When one impact of a neutral 50 eV Ar atom on silanol-bearing (4.9 single SiOH per nm²) α-cristobalite SiO2(101) given 4.9 HCl per nm² (incident along the normal, aimed at a point 0.1 Å from the highest Si atom, on a line that passes 1.42 Å from Cl 2.3 Å above the top and 0.07 Å from H 0.8 Å above the top, slab at 0 K, at the moment of the greatest force on the projectile) is calculated with RPBE on r2SCAN geometries (remark: not checked against measurements; one trajectory, not a mean), the system potential energy measured from that of the unperturbed target and the free projectile is 13.16 eV.

We ran PBEsol on HSE06 geometries on a pair made of an oxygen monovacancy and an oxygen monovacancy in rutile GeO2 (space group P42/mnm, #136) (charge +1, spin 1/2, about C2h symmetry, nucleus: Ge with 4 O at 1.86 to 1.97 Å, with the most spin, mean of 2 alike) and found that its e²qQ/h of ⁷³Ge is 49.7 MHz and its net unpaired spin inside the atomic Voronoi polyhedron is 0.236 electrons.

We ran RPBE//rev-vdW-DF2 on the reaction Ti(N(CH3)2)4* → Ti(N(CH3)2)3* + N(CH3)2* on Si-terminated C54-TiSi2(111) precovered with 5.5 I per nm² (1.82 nm² cell) (remark: the barrier may be too high, as the path starts above the reactants' lowest state; the layer rearranges into a higher form than its reference, and a lower one may exist; any barrier to entering the layer is left out) and found that its transition-state energy relative to the gas-phase reactant is 1.81 eV.

When the reaction Hf(NH3)I* → Hf(NH2)I* + H* on Hf/N-terminated HfN(100) is calculated with harmonic transition-state theory on RPBE//rev-vdW-DF2 (remark: the barrier may be too low, as DFT didn't follow the whole path), the base-10 logarithm of the forward reaction rate constant in s⁻¹ at 200 °C is 8.8, the base-10 logarithm of the forward reaction rate constant in s⁻¹ at 300 °C is 9.4, the base-10 logarithm of the forward reaction rate constant in s⁻¹ at 400 °C is 9.8 and the log10 of the site-normalized backward rate constant in s⁻¹ at unit coverages, 300 °C is -4.1.

We ran optB88-vdW on rev-vdW-DF2 geometries on an ordered monolayer of the phosphonic acid C11H25O4P (R-PO(OH)2 → RPO3H* + ½ H2, R = 11-hydroxyundecyl) on bare Al(111) (remark: not checked against measurements; a thicker slab binds a little more weakly; a small difference, which magnifies errors) and found that its energy change per molecule added on taking the packing density from 3.63 to 4.15 per nm² (negative if energy is released) is -4.1 eV and its energy change per molecule added on taking the packing density from 4.15 to 4.84 per nm² (negative if energy is released) is -3.4 eV.

When the vapor-phase conversion of Pt(CH3)2(CO)2 and OH into Pt(CH2)(CH3)(CO)2 and H2O by an abstraction mechanism is calculated with ωB97X-D3(BJ), the ΔS‡(298 K, 1 bar) relative to separated reactants on the doublet surface is -125.0 J/(mol K) and the ΔZPE‡ (doublet, relative to separated reactants) is -2.3 kJ/mol.

We ran HSE06 on r2SCAN geometries on a Ga atom (bonded to 4 O; 3.66 Å from the defect) at interstitial H (charge -1; as a hydroxyl; nearest metals Ga at 2.5 Å, Zn at 2.6 Å, Zn at 2.7 Å, Ga at 2.7 Å and Ga at 3.6 Å) in amorphous oxide of Ga and Zn in the atomic ratio 1:1 (remark: such values missed their lab check; a learned potential made the glass; metals trap two of the electrons; includes a lasting rearrangement of the glass) and found that its ⁷¹Ga QCC (C_Q) is 27.2 MHz.

We ran r2SCAN-D4/SMD//B3LYP-D4 on the aqueous cleavage of the Si-B bond of SiH2(OH)-BH3⁻ (a cluster model of boron-doped silicon) by OH⁻ with N(CH3)4⁺ (3 further explicit waters, etchant at 1 mol/L, its parts already together, direct path with no adduct) (remark: this method missed its lab check) and found that its effective activation Gibbs energy at 25 °C (maximum rise above the lowest preceding minimum, reactants included) is 121.8 kJ/mol and its common logarithm of the transition-state theory (TST) rate per bond per second with 1 molar pre-associated etchant at 25 °C is -8.6.

When a tin-on-lanthanum substitution in A-La2O3 (total magnetization (μB): 0 for q = -1, 1 for q = -2, metastable minimum for q = -1) is calculated with HSE06 (remark: one charge is never the lowest (negative U); one vibration describes it poorly; the host also self-traps holes; from an extrapolated curve; such barriers missed their lab check, and real ones can be far lower), the hole capture barrier from Marcus theory (initial charge state -2) is 1.66 eV.

We ran PBE0-D3(BJ)//ωB97X-D3(BJ) on the ligand redistribution Pt(CH2CHCH2)2(g) + SiCl(CH3)3(g) → Pt(CH2CHCH2)Cl(g) + Si(CH2CHCH2)(CH3)3(g) (remark: not checked against measurements; part of the path wasn't followed, so the barrier may be higher) and found that its ΔHTS (298 K, singlet, step 1 of 2, vs. separated reactants) is 92.0 kJ/mol.

When the band of the bend of OH bonded to Al (one mode per cell) on hydroxylated α-Al2O3(0001) slab bearing 5.1 terminal and 5.1 bridged OH per square nanometer of surface (cell area 1.4 nm²) is calculated with rev-vdW-DF2 (remark: not checked against measurements), the integrated IR absorption intensity per cell, polarised along the surface normal is 490 km/mol.

We ran PBEsol on lithium and titanium co-doped AlN, hexagonal BN-like polymorph with planarity enforced, 2.08% and 4.17% of cation sites respectively (fully relaxed Al45Ti2LiN48 supercell, one special quasi-random structure) (remark: not checked against measurements) and found that its lattice parameter a is 3.310 angstrom and its lattice constant c is 4.150 angstrom.

When cleavage along a (001) plane doped with As at Si sites in Mo1 Si2 (space group I4/mmm, #139) (C11b structure, As sheet of 2.44 nm⁻² or 1 per 4 primitive surface cells, uncharged cell, fracture plane between atomic layers spaced 1.33 Å, Si outermost on each face) is calculated with r2SCAN+rVV10 on r2SCAN geometries (remark: not checked against measurements), the change in rigid work of separation per As atom relative to the pure crystal is -1.57 eV, the maximum traction under rigid separation (estimated at the r2SCAN peak-traction opening) is 33.8 GPa and the peak traction change Δσ_max/σ_max,0 relative to the pure crystal (estimated at the r²SCAN peak opening) is -6.9 %.

When gaseous AsMe2(tBu) (name: (tert-butyl)dimethylarsine) is calculated with ωB97X-D3(BJ), the charge on the As atom from Hirshfeld population analysis (HPA) is 0.16 e, the sum of Hirshfeld atomic charges within each CH3 ligand is -0.06 e and the Hirshfeld charge of the tBu ligand is -0.04 e.

When the ligand transfer F* + GaCl3 → Cl* + GaFCl2, which hands Cl to a top Hf atom (originally bonded to 5 F and 1 O) on amorphous HfO2 with 6.7 F per nm² (1.19 nm² cell) is calculated with ωB97M-V//r2SCAN+rVV10 (remark: r2SCAN+rVV10 missed its lab check on barriers; a higher saddle may lie on the way; a lower path may exist; one patch of a glass that a learned potential made; the barrier may be largely the molecule's release from another site; the surface is metastable, as it has a lower form), the energy barrier from the adsorbed state is 0.66 eV, the ETS − E_separated reactants is -0.92 eV and the reverse reaction barrier with the products still adsorbed is 0.26 eV.

When a pair made of an aluminum monovacancy and a zinc-on-aluminum substitution in Al1 N1 (charge -1, spin 3/2, about Cs symmetry, nucleus: Zn with 4 N at 1.97 to 2.03 Å, part of the defect, 1.97 Å from the atom with the most spin) is calculated with r2SCAN on HSE06 geometries (remark: the isotropic part lacks core polarization), the a_iso(⁶⁷Zn) is -7.00 MHz and the Zn-67 anisotropic HFCC A_dip (A∥ = A_iso + 2A_dip) is 1.14 MHz.